gaseous ZnEt(SiMe3), name: ethyl(trimethylsilyl)zinc
functional: r²SCAN-D4//ωB97X-D3(BJ)
remark: not checked against measurements
vertical ionization potential: 7.67 eV
adiabatic IP: 7.17 eV

amorphous SiO2 surface with an OH density of 4.1 nm⁻², MoCl5 adsorbed on a full inhibitor layer of methanesulfonic acid (bound by MeSO3H + OH* → CH3SO3* + H2O; 3.4 per nm²), less one molecule per cell,, 1.45 nm² cell
functional: optB88-vdW//r²SCAN+rVV10
remark: not checked against measurements; one patch of a glass that a learned potential made; the slab has a lower form
molecular adsorption energy (negative if bound): -1.04 eV

pristine (010) facet of Pnma NiSi (smallest lattice constant b), surface Ni atom (bonded to H and 4 Si, and to B of the adsorbate; 0.2 Å above the adsorbate-free surface's top heavy atom) beside reacted B2H6 (split into B2H5 (on Ni and Si) and H (on Si)), coverage 0.89 per nm²
functional: PBEsol ΔSCF on r²SCAN+rVV10 geometries
remark: its lab check passed, but had no case like this; the thin slab distorts; the surface is metastable, as it has a lower form; its calibration, in a metal, may not carry over; other products may be lower
Fermi-referenced Ni 2p3/2 XPS binding energy calibrated to a single measured peak: 853.05 eV

rutile MgF2 (P42/mnm), Si on Mg's site
functional: r²SCAN with HSE06 band edges
remark: an unsure finite-size correction; the host's gap may be too narrow
trap level Et − Ev (+2/0): 6.53 eV
trap depth Ec − Et (+2/0): 2.93 eV

bare α-Al2O3(0001), reaction Al* + 3 H(Me2amd)(g) → Al vacancy holding 3 H + Al(Me2amd)3(g) (Me2amd = N,N'-dimethylacetamidinate) at a top Al atom (originally bonded to 3 O), 1.37 nm² cell
functional: ωB97M-V//r²SCAN+rVV10
remark: r2SCAN+rVV10 missed its lab check on which materials etch
overall ΔE per removed atom: -0.92 eV

β-Ga2O3, C substituting for O, charge -1, at a 3-fold site of O, Cs symmetry, local vibrational mode: the 2nd highest of 2
functional: HSE06 at r²SCAN's lattice
remark: its lab check passed, but had no case like this
harmonic frequency: 861 cm⁻¹

HfZrO4 (Cmmm), N at an interstitial site
functional: DD-RSH-CAM
remark: a lower state may be missing; a charge may not be stable; this method missed its lab check
trap level Et − Ev (+2/+1): 2.57 eV
trap depth Ec − Et (+2/+1): 3.88 eV
trap level Et − Ev (+1/0): 2.76 eV
trap depth Ec − Et (+1/0): 3.69 eV

reaction Al(N(CH3)2)(C2H5)* → Al(N(CH3)2)* + C2H5* on Al-terminated γ-TiAl(110)
functional: optB88-vdW//rev-vdW-DF2
remark: the same calculation in rev-vdW-DF2 missed its lab check
ETS − EIS, with the adsorbed reactant as initial state: 0.85 eV

surface reaction CCCHCHCHCC* + O* ⟶ CCCHCCHCC* + OH* on the Ru(10-15) slab
functional: r²SCAN+rVV10//rev-vdW-DF2
remark: not checked against measurements
ΔEr (each adsorbed species calculated separately): 0.17 eV

V_O defect decorated with H and F in the vicinity of the a-SiO2-on-a-InGaZnO4 interface (structural model 2), 1.2 Å into the amorphous InGaZnO4 from interface 1
functional: HISS
remark: one site in one model; the defect moves or rebonds away from this site; a nearby site is lower; a lower structure may be missing; not checked against measurements
passivation reaction energy (negative if exothermic) exchanging atoms with H2 molecules and F2 molecules, Fermi level at mid-gap of amorphous InGaZnO4: -4.08 eV
passivation reaction energy (negative if exothermic) from HF (Fermi level at mid-gap of amorphous InGaZnO4): -1.04 eV

bilayer of WSSe (Se-W-S from the bottom) on WSSe (S-W-Se from the bottom) sliding from AbA BcB to AbA CaC stacking, sites lettered from the bottom, anions in capitals
functional: LDA
remark: not checked against measurements
monolayer C11^2D: 145.8 N/m
monolayer C12^2D: 27.4 N/m

hydroxylated monoclinic HfO2(-111) surface (2.3 terminal OH/nm², 2.3 bridging OH/nm²), N atom (in C6H6N; bonded to H and C, and to Hf of the surface; accepting an H bond from O) of the adsorbed product of the step OH* + aniline → NHPh* + H2O, coverage 0.76 per nm²
functional: r²SCAN+rVV10
remark: the product may have lower forms
r(N-H): 1.01 Å
r(N-C): 1.39 Å
adsorbate–surface N–Hf bond length: 2.14 Å
accepted H-bond length (H···acceptor, O donor): 2.30 Å
vertical position with respect to the top non-H surface atom prior to adsorption: 0.2 Å

fluorine substituting for oxygen in amorphous InGaZnO4 with a low density of 5.53 g/cm³, at an O site originally bonded to Ga at 1.90 Å, In at 2.25 Å, In at 2.25 Å, In at 2.32 Å, Fermi level at the conduction band minimum, against ½F2 and ½O2
functional: r2SCAN
remark: a learned potential made the glass; not checked against measurements; one site in one model; includes a lasting rearrangement of the glass; a lower form of another sort isn't counted
formation energy in charge state -1: 1.05 eV

gas-phase ion-pair dissociation e⁻ + NbO2(OH) → NbO(OH)⁺ + O⁻ + e⁻
functional: ωB97M-V//ωB97X-D3(BJ)
remark: not checked against measurements
thermochemical threshold Eth(0 K): 12.51 eV

W (Im-3m), one iodine atom captured by a single vacancy, I next to 14 W, including the vacancy's formation, I taken from I2 gas
functional: r²SCAN+rVV10 on rescaled r²SCAN geometries
remark: not checked against measurements
heat of solution without zero-point correction: 5.00 eV
solution energy E_sol with r²SCAN ZPE: 5.02 eV

β-Si3N4(0001) surface with 6.0 NH2 and 6.0 NH groups per nm², etch step (*N)2(*NH)Si(NH2) + HF(g) + NH3(g) → (*N)(*NH)SiF(NH2) + *NH + NH3(g) (HF breaking the Si-N back bond (to *N), with NH3 as the proton's relay), 1.50 nm² cell
functional: transition-state theory on ωB97M-V//r²SCAN+rVV10 with a CCSD(T) cluster correction
remark: r2SCAN+rVV10 missed its lab check on barriers
log10(k/s⁻¹) from the adsorbed state at 25 °C: -18.6
log10(k/s⁻¹) from the adsorbed state at 250 °C: -5.4
log10(k/s⁻¹) from the adsorbed state at 600 °C: 1.7